Computed values

When tricarbonyl(trimethylenemethane)ruthenium adsorbed on a full inhibitor layer of benzaldehyde (bound by benzaldehyde → C7H5O* + ½ H2; 2.5 per nm²), less one molecule per cell, on clean (0001) facet of Ru (1.57 nm² surface unit cell) is calculated with transition-state theory on optB88-vdW//r2SCAN+rVV10 (remark: not checked against measurements; it binds more strongly between the inhibitors; with estimated vibrations), the activation energy for molecular desorption from the Arrhenius equation at 250 °C is 0.75 eV, the log10 of the rate coefficient for molecular desorption in s⁻¹ at 150 °C is 8.6, the log10 of the rate coefficient for molecular desorption in s⁻¹ at 250 °C is 10.3 and the log10 of the rate coefficient for molecular desorption in s⁻¹ at 350 °C is 11.5.